Cu2Te2Se (P-1), neutral Cu vacancy, Cu-rich / r2SCAN / formation energy -0.02 eV
triclinic Ca16Si3Sb2Te7 (P1), neutral tellurium vacancy (V_Te), Te-rich regime / r²SCAN+rVV10 / formation energy 4.32 eV
Si5O2N2 (P21), neutral N vacancy, N-rich / r2SCAN / formation energy 5.81 eV
triclinic TiSn4Ge3O12 (P-1), neutral titanium vacancy (V_Ti), Ti-rich regime / r2SCAN / formation energy 12.00 eV
orthorhombic CsAc2CuTeSe3 (Cmcm), neutral tellurium vacancy (V_Te), Te-rich regime / r²SCAN+rVV10 / formation energy 4.59 eV
tetragonal Sc3Hf6Co8 (P4/m), neutral scandium vacancy (V_Sc), Sc-rich regime / r2SCAN / formation energy 0.30 eV
orthorhombic Y2NiRhSi2 (Pmc21), neutral yttrium vacancy (V_Y), Y-rich regime / r2SCAN / formation energy 3.71 eV
CaSm2Gd5N8 (I4/mmm), neutral N vacancy, N-rich / r2SCAN / formation energy 0.35 eV